1. C$_7$H$_4$CoO$_2$S [C2/c, no. 15]: r2SCAN+rVV10 average net Bader charge per Co atom 1.18 e, average net Bader charge per H atom 0.06 e, average net Bader charge per C atom 0.20 e, average net Bader charge per O atom -1.25 e, average net Bader charge per S atom -0.34 e
2. Cs3Rh2O4 [Cmcm]: DFT-r2SCAN average net Bader charge per Cs atom 0.82 e, average net Bader charge per Rh atom 0.91 e, average net Bader charge per O atom -1.07 e
3. Ni-Pt-Zn compound Ni$_4$Pt$_5$Zn [P4/mmm, no. 123]: DFT-r2SCAN average net Bader charge per Ni atom 0.44 e, average net Bader charge per Pt atom -0.48 e, average net Bader charge per Zn atom 0.64 e
4. Ca-Ga-Al compound CaGaAl [Pnma, no. 62]: DFT-r2SCAN average net Bader charge per Ca atom 1.32 e, average net Bader charge per Ga atom -1.87 e, average net Bader charge per Al atom 0.55 e
5. InGaSiF$_6$ [P3m1, no. 156]: DFT-r2SCAN average net Bader charge per In atom 0.98 e, average net Bader charge per Ga atom 0.91 e, average net Bader charge per Si atom 3.41 e, average net Bader charge per F atom -0.88 e
6. C$_{13}$H$_{18}$N$_2$O [P2$_1$, no. 4]: r2SCAN+rVV10 average net Bader charge per C atom 0.18 e, average net Bader charge per H atom 0.07 e, average net Bader charge per O atom -1.26 e, average net Bader charge per N atom -1.19 e
7. Ba-Ca-Mg compound BaCa$_2$Mg$_9$ [R$\bar{3}$m, no. 166]: DFT-r2SCAN average net Bader charge per Ba atom 1.04 e, average net Bader charge per Ca atom 1.27 e, average net Bader charge per Mg atom -0.40 e
8. InOF [Fddd, no. 70]: DFT-r2SCAN average net Bader charge per In atom 2.06 e, average net Bader charge per O atom -1.27 e, average net Bader charge per F atom -0.79 e
9. iridium silicide IrSi$_{64}$ [R$\bar{3}$m, no. 166]: DFT-r2SCAN average net Bader charge per Ir atom -1.63 e, average net Bader charge per Si atom 0.03 e
10. C$_{11}$H$_{13}$N$_3$O$_9$Zn [P$\bar{1}$, no. 2]: r2SCAN+rVV10 average net Bader charge per N atom -1.00 e, average net Bader charge per H atom 0.44 e, average net Bader charge per Zn atom 1.36 e, average net Bader charge per C atom 0.66 e, average net Bader charge per O atom -1.26 e
11. RuP$_3$O$_9$ [C2/c, no. 15]: DFT-r2SCAN average net Bader charge per Ru atom 1.76 e, average net Bader charge per P atom 3.91 e, average net Bader charge per O atom -1.50 e
12. Pt9Al2Sb [P4/mmm]: DFT-r2SCAN average net Bader charge per Pt atom -0.60 e, average net Bader charge per Al atom 2.16 e, average net Bader charge per Sb atom 1.07 e